DFT results

We ran PBEsol on r²SCAN+rVV10 geometries on a freestanding ZrO2 membrane with (110) faces and 8 cation layers, derived from the monoclinic P21/c polymorph (2 H2O adsorbed on each surface per 39 Å² cell) (remark: not checked against measurements; sensitive to the arrangement of H) and found that its absolute value of the vacuum-level discontinuity across the film is 0.02 eV.